r²SCAN+rVV10 on r²SCAN geometries run on monoclinic HfO₂(-111), initially bare, with O replaced by 2 F at 0.8 per nm², recoil ejection of HfF2 from the surface, HfF₂ kicked as a unit along the outward surface normal, shared ligands included, bound by 5 Hf-O and 3 F-Hf bonds, Hf 1.23 Å below the topmost atom, 1.31 nm² supercell, T = 0 K (remark: not checked against measurements) finished: energy required to fully detach neutral HfF₂ without re-optimisation of either fragment = 22.13 eV
r²SCAN+rVV10 on r²SCAN geometries run on initially clean asymmetric-dimer Ge(100)-p(2×2) with HF added to a coverage of 1.6 × 10¹⁴ cm⁻², recoil ejection of GeF from the surface, GeF recoiling as a unit along the outward normal, bound to the surface by 3 Ge–Ge bonds, its Ge initially 1.68 Å below the uppermost atom, 1.28 nm² supercell at 0 K (remark: the same calculation in r2SCAN missed its lab check on differences between elements' cohesive energies) finished: energy required to fully detach neutral GeF without re-optimisation of either fragment = 5.09 eV
PBEsol on r²SCAN geometries run on rearranged form of amorphous Al2O3 with F, then modified (O replaced by 2 F: 5.4 per nm²), recoil ejection of AlF from the surface, outward-normal kick to the whole AlF group incl. shared ligands, 1 Al-O, 3 Al-F and 1 F-Al bonds to the surface, Al 2.14 Å below the highest atom, 1.11 nm² cell, 0 K (remark: not checked against measurements; a learned potential made the glass) finished: energy required to fully detach neutral AlF without re-optimisation of either fragment = 13.10 eV
r²SCAN+rVV10 on r²SCAN geometries run on Si(110), with one H on each top Si atom, then modified (added HF: 2.4 per nm²), recoil ejection of SiF3 from the surface, kick along the outward normal to the group SiF3 as a whole, which has 1 Si-Si bond to the surface and whose Si lies 0.95 Å below the highest atom, 1.25 nm² cell at 0 K (remark: the same calculation in r2SCAN missed its lab check on differences between elements' cohesive energies) finished: energy required to fully detach neutral SiF₃ without re-optimisation of either fragment = 3.28 eV
HSE06 on r²SCAN geometries run on a-InGaZnO₄, initially bare, after adding HCl at 12.0 nm⁻², recoil ejection of Ga(OH2) from the surface, surface-normal impulse toward the vacuum on all of Ga(OH₂), linked to the slab by 4 Ga–O bonds, its Ga located 6.90 Å below the uppermost atom, 1.16 nm² cell at 0 K (remark: not checked against measurements; a learned potential made the glass) finished: energy required to fully detach neutral Ga(OH₂) without re-optimisation of either fragment = 14.66 eV